## Mg2Ni3Sn (P6_3/mmc)
DFT-r2SCAN results
net magnetic moment: 0.00 μB per atom

## IrOs2O6 (P2_1/c)
DFT-r2SCAN results
net magnetic moment: 0.00 μB per atom